{"formula": "a bilayer of α-In2Se3-type Ga2Se3 (fourfold side down) on α-In2Se3-type Ga2Se3 (fourfold side up) sliding from AcBbA BaAcB to AcBbA CbBaC stacking", "case": "sites lettered from the bottom, anions in capitals", "xc": "DFT (LDA)", "remark": "not checked against measurements", "in-plane lattice parameter a constrained to the monolayer value [Å]": 3.736, "peak interlayer shear stress (out of AcBbA CbBaC stacking) [MPa]": 356}
{"formula": "amorphous SiO2 with 4.1×10¹⁴ OH/cm²", "case": "reaction C3H9Si* + H2 → C3H10Si + H* at a full inhibitor layer of (diethylamino)trimethylsilane (bound by SiMe3(NEt2) + H* → SiC3H9* + C4H11N; 2.8 per nm²), 1.45 nm² surface unit cell, gas-phase pressure of 10 Pa", "xc": "transition-state theory on HSE06-D3(BJ)//r²SCAN+rVV10", "remark": "r2SCAN+rVV10 missed its lab check on layers' densities and losses; one patch of a glass that a learned potential made; the slab has a lower form", "activation energy for reaction out of the adsorbed state from the Arrhenius equation at 250 °C [eV]": 2.46, "lg(k/s⁻¹) for the reaction starting from the adsorbed state, 250 °C": -14.7, "base-10 logarithm of the reverse rate coefficient in s⁻¹ at 250 °C": -3.8, "log10 k in s⁻¹ for the product desorption step at 250 °C": 12.7, "log10 of the reactive sticking coefficient at 250 °C": -26.3}
{"formula": "ordered Hf0.5Zr0.5O2", "sg": "No. 65", "case": "interstitial silicon", "xc": "DFT-r2SCAN", "r_min(Si–O), charge state q = +4 [Å]": 1.65, "r_min(Si–O), charge state q = +2 [Å]": 1.67, "r_min(Si–O), charge state q = -2 [Å]": 1.80, "r_min(Si–Hf), charge state q = -4 [Å]": 2.52}
{"formula": "amorphous ternary oxide containing indium and gallium in a mole ratio of 1 to 1", "case": "O atom (bonded to 4 In; 3.21 Å from the defect) at interstitial H (charge -1; as H on metal; nearest metals Ga at 1.7 Å, Ga at 2.2 Å, In at 2.3 Å, In at 2.9 Å and Ga at 3.1 Å)", "xc": "DFT-r2SCAN", "remark": "such values missed their lab check; a learned potential made the glass; usually not the lowest form at this charge; includes a lasting rearrangement of the glass", "¹⁷O QCC (C_Q) [MHz]": 1.39, "η (EFG)": 0.66}
{"formula": "loss of H⁻ from the loosely bound CF3CH2OH⁻ complex to give OCH2CF3 in the gas phase", "case": "parent molecule: 2,2,2-trifluoroethanol", "xc": "ωB97M-V//ωB97X-D3(BJ)", "remark": "not checked against measurements; the ion is at best metastable", "dissociation energy at 0 K [eV]": 3.38}
{"formula": "polar orthorhombic Hf0.5Zr0.5O2 (space group 29) with cation-site Ga at 12.5% and compensating O vacancies on 3.12% of the O sublattice", "case": "(111) thin film under +2% epitaxial strain, equal biaxial, one Hf14Zr14Ga4O62 SQS supercell, single-domain, Cartesian 1 along the longest lattice vector of the polar cell, 3 along +P with fluorite as the zero of polarization", "xc": "DFT (LDA)", "remark": "not checked against measurements; the polar phase is strongly distorted", "e33 [C m⁻²]": -1.56, "e31 [C m⁻²]": -0.85, "e32 [C m⁻²]": -1.65, "e15 [C m⁻²]": -0.10, "e24 [C m⁻²]": 1.00}
{"formula": "amorphous mixed oxide of indium, gallium and zinc in the atomic proportions 2:1:1", "case": "Ga atom (bonded to 4 O at 1.81 to 1.94 Å), quenched sample no. 3, free of defects", "xc": "HSE06 on r²SCAN geometries", "remark": "such values missed their lab check; a learned potential made the glass", "⁷¹Ga QCC (C_Q) [MHz]": 20.7}
{"formula": "amorphous ternary oxide containing indium and zinc in a mole ratio of 1 to 3", "case": "O atom (bonded to 1 In and 3 Zn; 2.97 Å from the defect) at an O vacancy (charge +2; the missing O was bonded to 2 In and 2 Zn; nearest metals Zn at 1.8 Å, Zn at 2.4 Å, In at 2.6 Å, Zn at 2.6 Å and In at 2.7 Å)", "xc": "HSE06 on r²SCAN geometries", "remark": "such values missed their lab check; a learned potential made the glass", "¹⁷O QCC (C_Q) [MHz]": -2.40}
{"formula": "near-interface Zn vacancy with added H in an amorphous Al2O3/amorphous InGaZn4O7 stack", "case": "within non-crystalline InGaZn4O7, 2.4 Å from interface no. 1", "xc": "HISS", "remark": "one site in one model; the same calculation in HSE06 missed its lab check", "thermodynamic charge-state transition energy (+1/-1) measured from the valence band top of amorphous InGaZn4O7 [eV]": 1.49}
{"formula": "product complex of the gas-phase protolysis Ru(EtCp)2 + CH3OH → Ru(CH3O)(EtCp) + EtCpH", "case": "singlet; EtCpH: 1-ethylcyclopentadiene", "xc": "ωB97M-V//ωB97X-D3(BJ)", "remark": "not checked against measurements", "enthalpy relative to the separated reactants at 298 K [kJ mol⁻¹]": 131.3}
{"formula": "Pt", "sg": "No. 225", "case": "Ag impurity on the (111) surface, vicinal (332) face without reconstruction, 12.8 Å terraces separated by close-packed B ledges (triangular microfacets), one Ag solute per 8.3 Å of ledge, replacing an outermost-layer Pt atom at the centre of the terrace", "xc": "DFT-PBEsol", "perpendicular distance d_⊥ above the bulk-terminated terrace [Å]": 0.31, "minimum Ag-Pt distance [Å]": 2.75}
{"formula": "monoclinic As2Te3", "case": "arsenic-site magnesium, 4i site, CN = 6 (Te), mean d = 2.88 Å", "xc": "r²SCAN+rVV10", "Bader charge on Mg for defect charge state q = -1 [e]": 1.62}
{"formula": "hexagonal La2O3", "sg": "P-3m1", "case": "B on O's site, on the 1a site with 6 La + 6 O neighbours at a mean 2.94 Å, with the pure elements as reservoirs", "xc": "DFT-HSE06", "remark": "not checked against measurements", "defect formation energy ΔH_D,q (q = +3, E_F = E_V) [eV]": -2.50, "defect formation energy ΔH_D,q (q = +1, E_F = E_V) [eV]": 4.59, "defect formation energy ΔH_D,q (q = -1, E_F = E_V) [eV]": 12.19, "defect formation energy ΔH_D,q (q = -2, E_F = E_V) [eV]": 16.41, "defect formation energy ΔH_D,q (q = -3, E_F = E_V) [eV]": 21.10}
{"formula": "gaseous SnMe(NMe2)3", "case": "name: tris(dimethylamido)(methyl)tin", "xc": "binary-encounter-Bethe (BEB) theory on Hartree-Fock orbitals with an ωB97M-V threshold", "remark": "not checked against measurements", "total electron-impact ionization cross section at the peak [Å²]": 29.9, "peak position of the electron-impact ionization cross section [eV]": 74}
{"formula": "CH2C(O)CHCHC(CC)CC/Ru(10-11)", "xc": "r²SCAN+rVV10//rev-vdW-DF2", "remark": "the same calculation in rev-vdW-DF2 missed its lab check", "reaction energy to form it from the gases CH4, H2O and H2 [eV]": 9.91}
{"formula": "low-density a-InGaZnO4 (ρ = 5.53 g/cm³)", "case": "O atom (bonded to 1 In and 2 Ga; 3.89 Å from the defect) at an O vacancy holding one H (charge -1; as H on metal; the missing O was bonded to 1 In, 1 Ga and 2 Zn; nearest metals Ga at 1.9 Å, Zn at 2.0 Å, In at 2.2 Å, Zn at 2.7 Å and Ga at 3.5 Å)", "xc": "DFT-r2SCAN", "remark": "such values missed their lab check; a learned potential made the glass; it may ionize in a larger cell; metals trap two of the electrons, and in HSE06 such forms are almost never as stable as charge +1", "¹⁷O QCC (C_Q) [MHz]": 5.66, "η (EFG)": 0.62}
{"formula": "wurtzite GaN co-doped with Mg (25% of cation sites) and Ge (25% of cation sites)", "case": "zero stress, one Ga24Mg12Ge12N48 special quasirandom structure (SQS), single-domain", "xc": "DFT-PBEsol", "remark": "the same calculation in r2SCAN+rVV10 missed its lab check", "piezoelectric strain coefficient d33 [pm/V]": 4.1, "piezoelectric strain coefficient d31 [pm/V]": -2.0, "piezoelectric strain coefficient d15 [pm/V]": -3.6, "film piezoelectric modulus d33,f under substrate clamping, along c [pm/V]": 2.99}
{"formula": "amorphous In-Ga-Zn oxide (In:Ga:Zn = 1:1:2)", "case": "H atom (of a hydroxyl; nearest O at 0.972 and 2.28 Å; its O has Zn at 2.05 Å (which has 5 O), In at 2.24 Å (6 O), Zn at 2.24 Å (4 O)) at interstitial H (charge -1; as a hydroxyl; nearest metals Zn at 2.5 Å, In at 2.6 Å, Zn at 2.6 Å, Zn at 2.9 Å and Zn at 3.0 Å)", "xc": "HSE06 on r²SCAN geometries", "remark": "such values missed their lab check, which had only other elements; a learned potential made the glass; it may ionize in a larger cell; metals trap two of the electrons, and in HSE06 such forms are almost never as stable as charge +1; includes a lasting rearrangement of the glass", "²H QCC (C_Q) [MHz]": 0.289, "η (EFG)": 0.01}
{"formula": "amorphous TiO2 network", "case": "reaction Ti-O + NH3 → Ti-NH2 + H-O of one molecule with one Ti-O bond, one bond chosen for a low-lying TS, d(Ti–O) = 1.92 Å, ∠Ti–O–Ti = 105° and 114° from this bond, 5 O on the attacked Ti, 3 Ti on the leaving O", "xc": "PBE0-D3(BJ) on r²SCAN+rVV10 geometries", "remark": "a learned potential made the glass; the attacked bond doesn't fully break", "calculated transition-state band gap at Γ [eV]": 4.34, "calculated E_g (supercell, Γ, product state) [eV]": 4.43}
{"formula": "substrate-free ZrO2 film 8 cation layers thick, cut parallel to the (011) plane of the antipolar Pbca crystal", "case": "clean slab, indexed to a 10.1 × 5.3 × 5.1 Å bulk cell", "xc": "r²SCAN+rVV10", "remark": "not checked against measurements; the k-mesh can miss a band edge", "average ionization potential of the two surfaces [eV]": 6.64, "electron affinity χ (two-surface average) [eV]": 2.49, "calculated band gap (counting any surface states) [eV]": 4.2}
{"formula": "amorphous HfO2 with 6.7×10¹⁴ OH/cm²", "case": "tricarbonyl(trimethylenemethane)ruthenium adsorbed on a full inhibitor layer of butylphosphonic acid (bound by BuPO3H2 + OH* → PC4H10O3* + H2O; 3.3 per nm²), less one molecule per cell,, A = 1.19 nm² per cell", "xc": "transition-state theory on r²SCAN+rVV10", "remark": "not checked against measurements; one patch of a glass that a learned potential made; with estimated vibrations", "Arrhenius E_des for intact molecular desorption at 250 °C [eV]": 0.77, "log10(ν_des / s⁻¹) for desorption of the intact molecule at 250 °C": 17.6, "log10 of the molecular desorption rate constant in s⁻¹ at 150 °C": 8.4, "log10 of the molecular desorption rate constant in s⁻¹ at 250 °C": 10.1, "log10 of the molecular desorption rate constant in s⁻¹ at 350 °C": 11.3}
{"formula": "pair of neutral Al and Xe atoms in vacuum", "case": "lowest-lying state found, measured from the free-atom dissociation limit", "xc": "scalar-relativistic CCSD(T)", "remark": "not checked against measurements", "energy relative to the separated atoms at R = 2 Å [eV]": 4.910, "energy relative to the separated atoms at R = 2.2 Å [eV]": 2.604, "energy relative to the separated atoms at R = 2.4 Å [eV]": 1.400, "energy relative to the separated atoms at R = 2.6 Å [eV]": 0.751, "energy relative to the separated atoms at R = 2.8 Å [eV]": 0.391, "energy relative to the separated atoms at R = 3 Å [eV]": 0.188}
{"formula": "Ta2C", "sg": "No. 164", "case": "hydrogen diffusing interstitially, highest saddle point for diffusion in the (001) plane, H coordinated by 3 Ta", "xc": "DFT-r2SCAN", "partial charge on hydrogen from Bader analysis [e]": -0.69, "H Bader volume [Å³]": 4.7}
{"formula": "[Fe(C2H3N3)(OH)(H2O)4]²⁺ dissolved in water", "case": "octahedral, sextet, ligand bound by 1 ring N, protonated at ring N; ligand, in any protonation state: 1,2,3-triazole", "xc": "B3LYP-D4/C-PCM with no outer waters", "Fe–N(ring) distance [Å]": 2.121, "Fe–O_OH distance [Å]": 1.826, "shortest Fe–O(aqua) bond length [Å]": 2.094, "longest Fe–O(H2O) bond [Å]": 2.162}